Computed values

crystal	space group	case	theory	remark	result
Hf3N8Si3	#174	-	HSE06@PBE	-	calculated smallest direct gap 3.569 eV
MoN2Ti	#166	-	DFT-r2SCAN	doubtful: it includes the strain energy of another functional's geometry	energy of formation -1.09 eV/atom
Bi2SnTe4	-	2D sheet, keeping the GeBi2Te4 lattice	DFT-PBEsol	-	electron affinity 4.09 eV
MoS6W	#99	-	PET-OMAD-S (machine-learned potential)	doubtful: it relaxed to a cell whose proportions differ from the given one's by over 8%; without LO-TO splitting	top optical phonon 529 cm-1
alpha-cristobalite O2Si	-	+2% uniaxial strain parallel to [001]	DFT-PBEsol	-	energy relative to the unstrained cell 0.301 meV/atom; uniaxial stress, positive in tension 0.786 GPa
ZrTiN	Pmn21	-	DFT-r2SCAN	doubtful: it includes the strain energy of another functional's geometry	energy of formation -1.39 eV/atom
N3Ta2V	#174	-	DFT-PBEsol	-	energy of formation -1.47 eV/atom
Co3Rh	#187	+3.6% uniaxial strain parallel to [0001]	DFT-PBEsol	-	mean transverse strain -0.724 %